Computed values

With binary-encounter-Bethe (BEB) theory on G0W0 levels//ωB97X-D3(BJ), we obtain for gaseous GeF2Cl2 (name: dichlorodifluorogermane) (remark: not checked against measurements) a total electron ionization cross section at 200 eV of 8.87 Å², a total electron ionization cross section at 500 eV of 5.40 Å² and a total electron ionization cross section at 1000 eV of 3.32 Å².
With RPBE on r2SCAN geometries, we obtain for scandium diffusion via vacancies in hexagonal niobium diboride (space group P6/mmm, No. 191) (on Nb's site, paired with a vacancy of Nb) (remark: not checked against measurements; activation energies built on it missed their lab check) a migration barrier within the (001) plane of 6.01 eV, an upper bound on the migration barrier for three-dimensional diffusion of 8.36 eV and a highest saddle-point energy for solute jumps, relative to the most stable solute–vacancy pair of 5.09 eV.